Q: What does PET-MAD-S 1.6 (machine-learned potential) give for Sn2Ge2SSe3 (R-3m) (+0.8% biaxial strain in the (0001) plane)?
A: The energy relative to the unstrained structure is 0.786 meV atom⁻¹ and the ⟨σ_∥⟩ (tension positive) is 0.624 GPa.

Q: What does PBEsol give for Pt2Pd (P-3m1)?
A: The mass per unit volume is 18.55 g/cc, the average nearest-neighbor distance ⟨d_NN⟩ is 2.748 Å, the unit-cell parameter a is 2.753 Å, the unit-cell edge length c is 6.773 Å and the mean distance d_avg of the 12 nearest atoms from the Pt site is 2.760 Å.